Calculations on O-covered Pt(111) under a strain of +1% with HSE06 (VASP, free layers: 2, k points: 12, layers: 4) yield an O adsorption energy at 1/4 ML coverage of -1.31 eV and a Δφ(θ = 1/4 ML) of 0.27 eV.

Calculations on oxygen on a monolayer of Pd on Pt(111), after 3 L of O2 at 350 K with r2SCAN (VASP) yield a differential adsorption energy of atomic oxygen at the coverage reached of -1.45 eV and a mean adsorption energy of oxygen of -1.45 eV.